At the r²SCAN level, GaFe2LaCa2O8 (space group Pm) (remark: without scattering by spins) shows a lattice thermal conductivity along the a axis at 300 K from the Boltzmann transport equation with r2SCAN of 3.42 W m⁻¹ K⁻¹, a lattice thermal conductivity along the b axis at 300 K (BTE, r2SCAN) of 2.42 W m⁻¹ K⁻¹, a r2SCAN BTE lattice thermal conductivity along c at 300 K of 3.58 W m⁻¹ K⁻¹, an isotopically pure average lattice thermal conductivity at 300 K (r2SCAN, BTE) of 3.15 W m⁻¹ K⁻¹ and a lattice thermal conductivity along the most conductive direction at 300 K (BTE, r2SCAN) of 3.59 W m⁻¹ K⁻¹.
According to r²SCAN, InCu2BS4 (space group I-42m) has a density ρ of 4.58 g/cm³, an energy above the convex hull of competing phases of 20 meV/atom and an energy of cohesion of 4.05 eV atom⁻¹.
According to r²SCAN, spinel Rh2CdO4 has a total magnetic moment per atom of 0.00 μ_B/atom.
At the r²SCAN level, Mo3MgS4 (space group P-1) shows a lattice thermal conductivity along the a axis at 300 K from the Boltzmann transport equation with r2SCAN of 2.11 W m⁻¹ K⁻¹, a lattice thermal conductivity along the b axis at 300 K (BTE, r2SCAN) of 2.16 W m⁻¹ K⁻¹, a r2SCAN BTE lattice thermal conductivity along c at 300 K of 2.63 W m⁻¹ K⁻¹, a r2SCAN BTE mean free path Λ_50 at 50% thermal conductivity accumulation at 300 K of 36.0 nm, an isotopically pure average lattice thermal conductivity at 300 K (r2SCAN, BTE) of 2.30 W m⁻¹ K⁻¹ and a 4ph scattering rate Γ_4ph normalised by the total rate for heat-carrying modes at 300 K (BTE with r2SCAN force constants) of 16.5 %.
According to r²SCAN, a Co3Ta2Si(11-20) slab (space group P63/mmc) has a surface energy σ of 2.77 J/m2.
At the r²SCAN, from the Fermi surface level, MAX-phase GaNb2C shows a ⟨ω_p⟩ of 4.52 eV.
According to r²SCAN, the (001) surface of Hf4Se (space group I-42d) has a surface energy σ of 1.57 J/m2.
According to HSE06, Sr3MoN4 (space group C2/c) has a theoretical VBM–CBM gap of 3.04 eV.
According to r²SCAN, Mo2WTi3B4 (space group Amm2) has a resistivity ρ at 300 K of 12.0 micro-ohm cm.
At the r²SCAN level, an Al2CoMn2B2(0 6 1) slab (space group Cmmm) shows a WF of 4.69 eV.
According to r²SCAN, PdSmGe (space group Pnma) has a formation energy from the elements of -1.01 eV atom⁻¹.
At the r²SCANh level, Sm2BaO4 (space group Pnma) (remark: 4f levels left out) shows a theoretical lowest direct bandgap of 4.47 eV.
At the HSE06 level, GaLa2P (space group Cmcm) shows a formation energy from the elements of -1.24 eV atom⁻¹.
According to r²SCAN, CsCuHfTe3 (space group P21/m) has a density ρ of 6.20 g/cm³, an energy above the convex hull of competing phases of -20 meV/atom and an energy of cohesion of 3.89 eV atom⁻¹.
According to r²SCAN, the (13-1) surface of Zr2FeNi6 (space group C2/m) has a surface energy σ of 2.42 J/m2.
According to r²SCAN, Nb8SrO14 (space group Pbam) has a rigidity modulus of 108 GPa and a Young's modulus of 272 GPa.